[v2-sregTM] BaCaPd10 [Pmmm]: electronic density of states near the Fermi level (within about 0.4 eV) = 0.858 states/eV per atom